Simulation summary

Crystal, Space group, System, Method, Theoretical band gap [eV]
La1 Zn4, "Cmcm, #63", "(100) face, 9.4 Å thick", hybrid DFT (HSE06), 0.00
K2CuNbSe4, Fddd, "(010) surface, 6.7 Å film", hybrid DFT (HSE06), 2.52
Al2 Cu2 Ni1, "Cm, #8", "(010) face, 5.3 Å thick", DFT (PBEsol), 0.00
Ca2 Ge1 Pd2, "C2/c, #15", -, r²SCAN+SOC, 0.00
CsKS, P4/nmm, "(100) surface, 7.6 Å film", hybrid DFT (HSE06), 2.20
P3 Sr1, "C2/m, #12", -, OFR2, 0.00
K4Ag3AuZr2S8, C2, -, DFT (r2SCAN), 2.04
Mo2 Ta5, "R-3m, #166", "(0001) face, 13.0 Å thick", hybrid DFT (HSE06), 0.00
Al4 Ge2 La2 Ni1, "I4/mmm, #139", "(101) face, 16.6 Å thick", hybrid DFT (HSE06), 0.00
La2YNi, P4mm, "(110) surface, 7.4 Å film", SOGGA, 0.00
Au2 In1 Sr1, "P63/mmc, #194", "(10-10) face, 8.3 Å thick", hybrid DFT (HSE06), 0.00
YTaN2, Pnma, "(010) surface, 8.0 Å film", hybrid DFT (HSE06), 0.00